{"formula": "Ti4Mn2Zn3C3", "sg": "C2/c, #15", "xc": "DFT-r2SCAN", "Ti 3d PDOS per atom integrated over occupied states": 2.9, "occupied Ti 3d band center relative to the Fermi level [eV]": -2.35, "Mn 3d PDOS per atom integrated over occupied states": 5.7, "occupied Mn 3d band center relative to the Fermi level [eV]": -2.63, "Zn 3d PDOS per atom integrated over occupied states": 10, "occupied Zn 3d band center relative to the Fermi level [eV]": -7.08}
{"formula": "MgInSn2Se5", "sg": "Cmc21", "xc": "r²SCAN+rVV10", "In 5s PDOS per atom integrated over occupied states": 1.0, "occupied In 5s band center relative to the Fermi level [eV]": -6.39, "In 5p PDOS per atom integrated over occupied states": 1.7, "Sn 5s PDOS per atom integrated over occupied states": 1.7, "occupied Sn 5s band center relative to the Fermi level [eV]": -5.91, "Sn 5p PDOS per atom integrated over occupied states": 1.8}
{"formula": "Sc3MnGa5", "sg": "Amm2", "xc": "DFT-r2SCAN", "Sc 3d PDOS per atom integrated over occupied states": 1.9, "occupied Sc 3d band center relative to the Fermi level [eV]": -1.91, "Mn 3d PDOS per atom integrated over occupied states": 5.6, "occupied Mn 3d band center relative to the Fermi level [eV]": -3.01, "Ga 4s PDOS per atom integrated over occupied states": 1.1, "occupied Ga 4s band center relative to the Fermi level [eV]": -7.06}
{"formula": "Pb3MgNb2O9", "sg": "Cm, #8", "xc": "DFT-r2SCAN", "Pb 6s PDOS per atom integrated over occupied states": 1.8, "DOS-weighted average of E − E_VBM over occupied Pb 6s states [eV]": -5.55, "Pb 6p PDOS per atom integrated over occupied states": 0.9, "DOS-weighted average of E − E_VBM over occupied Pb 6p states [eV]": -3.06, "Nb 4d PDOS per atom integrated over occupied states": 2.5, "DOS-weighted average of E − E_VBM over occupied Nb 4d states [eV]": -4.17}
{"formula": "CaPu2Se4", "sg": "I-42d, #122", "xc": "DFT-r2SCAN", "Pu 6d PDOS per atom integrated over occupied states": 2.1, "Pu 5f PDOS per atom integrated over occupied states": 5.4, "DOS-weighted average of E − E_VBM over occupied Pu 5f states [eV]": -0.71, "Se 4p PDOS per atom integrated over occupied states": 4.6, "DOS-weighted average of E − E_VBM over occupied Se 4p states [eV]": -2.64}
{"formula": "MoPt2", "sg": "Cmcm, #63", "xc": "DFT-r2SCAN", "Mo 4d PDOS per atom integrated over occupied states": 5.2, "occupied Mo 4d band center relative to the Fermi level [eV]": -3.30, "Pt 5d PDOS per atom integrated over occupied states": 8.8, "occupied Pt 5d band center relative to the Fermi level [eV]": -4.27}
{"formula": "ZnV3O8", "sg": "Iba2, #45", "xc": "r²SCAN+U", "Zn 3d PDOS per atom integrated over occupied states": 9.9, "DOS-weighted average of E − E_VBM over occupied Zn 3d states [eV]": -5.29, "V 3d PDOS per atom integrated over occupied states": 2.9, "DOS-weighted average of E − E_VBM over occupied V 3d states [eV]": -4.28, "O 2p PDOS per atom integrated over occupied states": 4.8, "DOS-weighted average of E − E_VBM over occupied O 2p states [eV]": -3.79}
{"formula": "PuB12", "sg": "Fm-3m, #225", "xc": "DFT-r2SCAN", "Pu 6d PDOS per atom integrated over occupied states": 2.4, "DOS-weighted average of E − E_VBM over occupied Pu 6d states [eV]": -5.34, "Pu 5f PDOS per atom integrated over occupied states": 5.2, "DOS-weighted average of E − E_VBM over occupied Pu 5f states [eV]": -1.08, "B 2p PDOS per atom integrated over occupied states": 2.3, "DOS-weighted average of E − E_VBM over occupied B 2p states [eV]": -4.82}
{"formula": "TaMnFe", "sg": "Imma, #74", "xc": "DFT-r2SCAN", "Ta 5d PDOS per atom integrated over occupied states": 4.0, "occupied Ta 5d band center relative to the Fermi level [eV]": -2.59, "Mn 3d PDOS per atom integrated over occupied states": 5.8, "occupied Mn 3d band center relative to the Fermi level [eV]": -2.24, "Fe 3d PDOS per atom integrated over occupied states": 6.8, "occupied Fe 3d band center relative to the Fermi level [eV]": -2.51}
{"formula": "YCrO4F", "sg": "C2/m, #12", "xc": "DFT-r2SCAN", "Y 4d PDOS per atom integrated over occupied states": 1.0, "DOS-weighted average of E − E_VBM over occupied Y 4d states [eV]": -3.01, "Cr 3d PDOS per atom integrated over occupied states": 3.9, "DOS-weighted average of E − E_VBM over occupied Cr 3d states [eV]": -3.79, "O 2p PDOS per atom integrated over occupied states": 4.7, "DOS-weighted average of E − E_VBM over occupied O 2p states [eV]": -2.18}
{"formula": "Ba2Pt4CuSn3", "sg": "P-4m2, #115", "xc": "DFT-r2SCAN", "Ba 5p PDOS per atom integrated over occupied states": 6.0, "occupied Ba 5p band center relative to the Fermi level [eV]": -13.34, "Pt 5d PDOS per atom integrated over occupied states": 9.2, "occupied Pt 5d band center relative to the Fermi level [eV]": -3.14, "Cu 3d PDOS per atom integrated over occupied states": 9.8, "occupied Cu 3d band center relative to the Fermi level [eV]": -2.17}
{"formula": "Na3PaNp2S6", "sg": "C2/m, #12", "xc": "DFT-r2SCAN", "S 3p PDOS per atom integrated over occupied states": 4.7, "occupied S 3p band center relative to the Fermi level [eV]": -4.24}
{"formula": "SrMgCu", "sg": "Immm, #71", "xc": "DFT-r2SCAN", "Cu 3d PDOS per atom integrated over occupied states": 9.9, "occupied Cu 3d band center relative to the Fermi level [eV]": -2.91}
{"formula": "TlLa2NpO8", "sg": "P2/m, #10", "xc": "DFT-r2SCAN", "Tl 6s PDOS per atom integrated over occupied states": 0.9, "DOS-weighted average of E − E_VBM over occupied Tl 6s states [eV]": -4.91, "Tl 6p PDOS per atom integrated over occupied states": 0.6, "DOS-weighted average of E − E_VBM over occupied Tl 6p states [eV]": -2.78, "La 5d PDOS per atom integrated over occupied states": 1.1, "DOS-weighted average of E − E_VBM over occupied La 5d states [eV]": -2.60}
{"formula": "Sc2Pd5Sn", "sg": "Pbam, #55", "xc": "DFT-r2SCAN", "Sc 3d PDOS per atom integrated over occupied states": 1.7, "occupied Sc 3d band center relative to the Fermi level [eV]": -3.32, "Pd 4d PDOS per atom integrated over occupied states": 9.3, "occupied Pd 4d band center relative to the Fermi level [eV]": -3.69, "Sn 5s PDOS per atom integrated over occupied states": 1.4, "occupied Sn 5s band center relative to the Fermi level [eV]": -8.50}
{"formula": "Ca2ScAlS5", "sg": "Cmc21", "xc": "DFT-r2SCAN", "Sc 3d PDOS per atom integrated over occupied states": 1.6, "Al 3p PDOS per atom integrated over occupied states": 1.7, "S 3p PDOS per atom integrated over occupied states": 5.0, "DOS-weighted average of E − E_VBM over occupied S 3p states [eV]": -1.94}
{"formula": "Tl2CuNiF6", "sg": "P4/mmm", "xc": "r²SCAN+U", "Ni 3d PDOS per atom integrated over occupied states": 8.1, "DOS-weighted average of E − E_VBM over occupied Ni 3d states [eV]": -2.47, "F 2p PDOS per atom integrated over occupied states": 5.7, "DOS-weighted average of E − E_VBM over occupied F 2p states [eV]": -3.62}
{"formula": "Hf4AuC2N", "sg": "R-3m", "xc": "DFT-r2SCAN", "N 2p PDOS per atom integrated over occupied states": 4.2, "occupied N 2p band center relative to the Fermi level [eV]": -5.00}
{"formula": "BiCd2O2(AsO4)", "sg": "Cmc21, #36", "xc": "DFT-r2SCAN", "As 4s PDOS per atom integrated over occupied states": 0.5, "DOS-weighted average of E − E_VBM over occupied As 4s states [eV]": -8.70, "As 4p PDOS per atom integrated over occupied states": 1.2, "DOS-weighted average of E − E_VBM over occupied As 4p states [eV]": -4.87, "O 2p PDOS per atom integrated over occupied states": 5.1, "DOS-weighted average of E − E_VBM over occupied O 2p states [eV]": -2.57}
{"formula": "Ir3In2S2", "sg": "R-3m", "xc": "DFT-r2SCAN", "Ir 5d PDOS per atom integrated over occupied states": 7.9, "occupied Ir 5d band center relative to the Fermi level [eV]": -2.79, "In 5s PDOS per atom integrated over occupied states": 1.2, "occupied In 5s band center relative to the Fermi level [eV]": -5.91, "In 5p PDOS per atom integrated over occupied states": 1.8, "occupied In 5p band center relative to the Fermi level [eV]": -3.92}
{"formula": "Ba2GaAsN", "sg": "P21/m, #11", "xc": "r²SCAN+rVV10", "As 4s PDOS per atom integrated over occupied states": 1.6, "occupied As 4s band center relative to the Fermi level [eV]": -11.10, "As 4p PDOS per atom integrated over occupied states": 4.1, "occupied As 4p band center relative to the Fermi level [eV]": -2.96, "N 2p PDOS per atom integrated over occupied states": 4.5, "occupied N 2p band center relative to the Fermi level [eV]": -2.63}
{"formula": "Ni4Sb3As", "sg": "P-6m2, #187", "xc": "DFT-r2SCAN", "Ni 3d PDOS per atom integrated over occupied states": 8.9, "occupied Ni 3d band center relative to the Fermi level [eV]": -2.32, "Sb 5s PDOS per atom integrated over occupied states": 1.7, "occupied Sb 5s band center relative to the Fermi level [eV]": -10.05, "Sb 5p PDOS per atom integrated over occupied states": 3.4, "occupied Sb 5p band center relative to the Fermi level [eV]": -4.15}
{"formula": "Ca3Mg2Ag4", "sg": "C2/m, #12", "xc": "DFT-r2SCAN", "Ag 4d PDOS per atom integrated over occupied states": 9.9, "occupied Ag 4d band center relative to the Fermi level [eV]": -5.18}
{"formula": "Th2TaNbN6", "sg": "P21/c", "xc": "DFT-r2SCAN", "Th 6d PDOS per atom integrated over occupied states": 1.5, "DOS-weighted average of E − E_VBM over occupied Th 6d states [eV]": -3.24, "Th 5f PDOS per atom integrated over occupied states": 0.6, "DOS-weighted average of E − E_VBM over occupied Th 5f states [eV]": -1.93, "Ta 5d PDOS per atom integrated over occupied states": 2.5, "DOS-weighted average of E − E_VBM over occupied Ta 5d states [eV]": -3.74}